Calculated properties

According to B2GP-PLYP-D3(BJ)//ωB97X-D3(BJ), the gas-phase dissociation LaCl3(CO) → LaCl2(CO) + Cl (remark: not checked against measurements) has a bond cleavage energy at 0 K of 5.00 eV.
According to r2SCAN-D4//ωB97X-D3(BJ), the gas-phase dissociation CoCp(thf) → CoCp + THF (thf: tetrahydrofuran) (remark: not checked against measurements) has a bond cleavage energy at 0 K of 1.22 eV.
According to PBE0-D3(BJ)//ωB97X-D3(BJ), the gas-phase dissociation MnEt(CO)4 → MnEt(CO)3 + CO (remark: not checked against measurements) has a bond cleavage energy at 0 K of 1.52 eV.
At the PBE0-D3(BJ)//ωB97X-D3(BJ) level, the gas-phase dissociation Ti(NHtBu)(OMe)3 → Ti(NHtBu)(OMe)2 + OCH3 (remark: not checked against measurements) shows a bond cleavage energy at 0 K of 3.90 eV.
At the CCSD(T)//ωB97X-D3(BJ) level, the gas-phase dissociation TeH(OtBu) → TeH + OtBu (remark: not checked against measurements) shows a bond cleavage energy at 0 K of 2.17 eV.
According to ωB97M-V//ωB97X-D3(BJ), the gas-phase dissociation Se(NH2)(OtBu) → Se(OtBu) + NH2 (remark: not checked against measurements) has a bond cleavage energy at 0 K of 2.54 eV.
According to B2GP-PLYP-D3(BJ)//ωB97X-D3(BJ), the gas-phase dissociation SeCl(NHtBu) → Se(NHtBu) + Cl (remark: not checked against measurements) has a bond cleavage energy at 0 K of 2.48 eV.
According to PBE0-D3(BJ)//ωB97X-D3(BJ), the gas-phase dissociation Ti(OtBu)4 → Ti(OtBu)3 + OtBu (remark: not checked against measurements) has a bond cleavage energy at 0 K of 4.08 eV.
At the CCSD(T)//ωB97X-D3(BJ) level, the gas-phase dissociation AlMe(NiPr2) → AlMe + NiPr2 (remark: not checked against measurements) shows a bond cleavage energy at 0 K of 2.31 eV.
At the PBE0-D3(BJ)//ωB97X-D3(BJ) level, the gas-phase dissociation NbCl4(OtBu) → NbCl4 + OtBu (remark: not checked against measurements) shows a bond cleavage energy at 0 K of 3.34 eV.
At the B2GP-PLYP-D3(BJ)//ωB97X-D3(BJ) level, the gas-phase dissociation CoCp(chd) → Co(chd) + Cp (chd: 1,3-cyclohexadiene) (remark: not checked against measurements; the double hybrid and the other functionals disagree; a ground state's spin is unsure; spin-contaminated) shows a bond cleavage energy at 0 K of 5.93 eV.
At the B2GP-PLYP-D3(BJ)//ωB97X-D3(BJ) level, the gas-phase dissociation MnCp(CO)2(PF3) → MnCp(CO)(PF3) + CO (remark: not checked against measurements; the double hybrid and the other functionals disagree; a ground state's spin is unsure; spin-contaminated) shows a bond cleavage energy at 0 K of 3.43 eV.
According to CCSD(T)//ωB97X-D3(BJ), the gas-phase dissociation C2F5CH=CH2 → CH2CHCF2 + CF3 (parent molecule: 3,3,4,4,4-pentafluoro-1-butene) (remark: not checked against measurements) has a bond cleavage energy at 0 K of 3.68 eV.
According to r2SCAN-D4//ωB97X-D3(BJ), the gas-phase dissociation S(OH)(OtBu) → S(OH) + OtBu (remark: not checked against measurements) has a bond cleavage energy at 0 K of 2.64 eV.
At the ωB97M-V//ωB97X-D3(BJ) level, the gas-phase dissociation Fe(CO)3(py) → Fe(CO)2(py) + CO (py: pyridine) (remark: not checked against measurements; spin-contaminated) shows a bond cleavage energy at 0 K of 1.31 eV.
According to CCSD(T)//ωB97X-D3(BJ), the gas-phase dissociation AsMe2(NEt2) → AsMe2 + NEt2 (remark: not checked against measurements) has a bond cleavage energy at 0 K of 2.46 eV.